Simulation summary

Compound  Space group  Theory  Remark  Result
Ag7Cu  R-3m  r2SCAN  -  energy of formation 0.0 eV/atom
Sr₂Pd₄As₃  I4̄m2  PET-OMat-S (machine-learned potential)  without LO-TO splitting  top optical phonon 241 cm-1